* TlBa2TaNb2O10 (space group Cmcm, No. 63): r²SCAN elongation of the equilibrium morphology 1.13, fraction of the Wulff shape covered by the predominant {hkl} family 74 %, area-weighted mean surface energy from the Wulff construction 0.30 J/m²
* Ag24PaO4(PO4)7 (space group I23, No. 197): r²SCANh net spin moment 0.00 μB/atom